Task: estimate the GW (G₀W₀@PBEsol) result for alpha-lithium aluminium oxide.
Answer: calculated minimum direct energy gap 9.370 eV

Task: estimate the HSE06 result for zinc-blende ZnS (No. 216).
Answer: calculated energy band gap 3.48 eV
Measurements on it find a band gap of 3.6 eV (sphalerite).

Task: estimate the PBEsol result for orthorhombic TiMoCu2 (No. 47).
Answer: B0 181 GPa

Q: What does PBEsol give for zinc-blende GaP (F-43m) (-0.75% biaxial strain in the (001) plane)?
A: The D_calc is 4.192 g/cc, the mean nearest-neighbour (NN) spacing is 2.349 angstrom, the shortest P–neighbor distance in the first coordination shell is 2.349 angstrom, the maximum first-shell P–neighbour separation r_max is 2.349 angstrom and the relative change in the (001) interplanar spacing is 0.666 %.
Experimentally, unstrained GaP (cubic -43m, F-43m) has a density of 4130 kg/m³.